{"formula": "La2Mo2C3", "sg": "C2/m", "case": "(010) surface, 8.6 Å film", "xc": "PET-MAD-S 1.6 (machine-learned potential)", "surface energy [J/m2]": 1.69}
{"formula": "Mg2SSe", "sg": "I-42d", "case": "(110) surface, 12.3 Å film", "xc": "GAM", "surface energy [J/m2]": 0.50}
{"formula": "TiNi4Cu3(100) surface", "sg": "I4/mmm", "case": "7.3 Å film", "xc": "EAM (force field)", "surface energy [J/m2]": 1.67}
{"formula": "BaPd2Al5(010) surface", "sg": "Immm", "case": "18.3 Å film", "xc": "DFT-PBEsol", "surface energy [J/m2]": 1.27}
{"formula": "roterbärite (CuPdBiSe3)", "case": "(001) slab, 13.3 Å film", "xc": "HSE12", "remark": "doubtful: it includes the strain energy of another functional's geometry", "surface energy [J/m2]": 0.18}
{"formula": "SrCu2Sn(11-20) surface", "sg": "R-3m", "case": "8.9 Å film", "xc": "PET-MAD-S 1.6 (machine-learned potential)", "surface energy [J/m2]": 0.94}
{"formula": "MgMnPd6(100) surface", "sg": "I4mm", "case": "7.8 Å film", "xc": "DFT-r2SCAN", "remark": "doubtful: it includes the strain energy of another functional's geometry", "surface energy [J/m2]": 1.62}
{"formula": "Pb2SeTe", "sg": "Pmn21", "case": "(010) surface, 12.6 Å film", "xc": "DFT-r2SCAN", "remark": "doubtful: the cell's symmetry or starting geometry may have kept it from a lower structure", "surface energy [J/m2]": 0.19}
{"formula": "AuAgIn(110) surface", "sg": "I4mm", "case": "15.2 Å film", "xc": "MACE-MPA-0 (machine-learned potential)", "surface energy [J/m2]": 0.42}
{"formula": "NiAgZn4(100) surface", "sg": "C2/m", "case": "8.6 Å film", "xc": "PET-OMat-S (machine-learned potential)", "surface energy [J/m2]": 0.81}
{"formula": "La6RhCo2", "sg": "P-31m", "case": "(11-20) surface, 13.9 Å film", "xc": "DFT-PBEsol", "surface energy [J/m2]": 0.94}
{"formula": "Co3NiSiGe(100) surface", "sg": "Pmn2_1", "case": "5.5 Å film", "xc": "DFT-PBEsol", "surface energy [J/m2]": 2.39}
{"formula": "MgY3Ir3Zn2(010) surface", "sg": "Amm2", "case": "6.1 Å film", "xc": "DFT-r2SCAN", "surface energy [J/m2]": 1.53}
{"formula": "Ti6Sn2O", "sg": "Fm-3m", "case": "(111) surface, 4.8 Å film", "xc": "DFT-HSE06", "remark": "doubtful: it includes the strain energy of another functional's geometry", "surface energy [J/m2]": 1.70}
{"formula": "ZrNiGe(10-10) surface", "sg": "P6_3mc", "case": "14.1 Å film", "xc": "DFT-r2SCAN", "surface energy [J/m2]": 2.35}
{"formula": "Rh2Pt(0001) surface", "sg": "P-3m1", "case": "6.6 Å film", "xc": "SevenNet-l3i5 (machine-learned potential)", "surface energy [J/m2]": 1.65}
{"formula": "V5Cr3(110) surface", "sg": "P4/mmm", "case": "8.2 Å film", "xc": "SevenNet-l3i5 (machine-learned potential)", "surface energy [J/m2]": 2.68}
{"formula": "Se", "sg": "Pm-3m", "case": "(111) surface, 9.7 Å film", "experiment": "Se (P3121): mean surface energy 0.291 J/m² (sessile drop)", "xc": "PET-OMat-S (machine-learned potential)", "surface energy [J/m2]": 0.10}
{"formula": "Ta2Co", "sg": "I4/mcm", "case": "(100) surface, 6.1 Å film", "xc": "MACE-MPA-0 (machine-learned potential)", "surface energy [J/m2]": 2.81}
{"formula": "ZrCuGe(001) surface", "sg": "Pnma", "case": "14.6 Å film", "xc": "DFT-HSE06", "remark": "doubtful: it includes the strain energy of another functional's geometry", "surface energy [J/m2]": 2.20}
{"formula": "Ca6ZnAl", "sg": "I4/mmm", "case": "(100) surface, 5.3 Å film", "xc": "DFT-HSE06", "remark": "doubtful: it includes the strain energy of another functional's geometry", "surface energy [J/m2]": 0.54}
{"formula": "CaBiS2Cl", "sg": "C2/m", "case": "(100) surface, 13.2 Å film", "xc": "DFT-PBEsol", "surface energy [J/m2]": 0.40}
{"formula": "Ni2AuInSb(11-20) surface", "sg": "P3m1", "case": "6.3 Å film", "xc": "r2SCAN+rVV10", "surface energy [J/m2]": 1.26}
{"formula": "SrSeO4", "sg": "I41/a", "case": "(001) surface, 6.1 Å film", "xc": "DFT-r2SCAN", "surface energy [J/m2]": 0.48}